Computed values

Task: estimate the r²SCAN+rVV10 result for BePO3F (P21).
Answer: calculated smallest direct bandgap minus fundamental bandgap of an isolated layer 0.20 eV, single-layer E_vac − E_VBM (E_vac − E_F for a metal) 8.90 eV, vacuum level difference across the freestanding monolayer 0.00 eV, calculated E_g(monolayer) − E_g(bulk) 0.22 eV and total magnetic moment per area of an isolated single layer 0 μB per nm²

Q: What does rev-vdW-DF2 give for BeTe2 (P-421m)?
A: The calculated smallest direct bandgap minus fundamental bandgap of an isolated layer is 0.12 eV, the single-layer E_vac − E_VBM (E_vac − E_F for a metal) is 5.78 eV, the vacuum level difference across the freestanding monolayer is 0.00 eV, the calculated E_g(monolayer) − E_g(bulk) is 0.83 eV and the total magnetic moment per area of an isolated single layer is 0 μB per nm².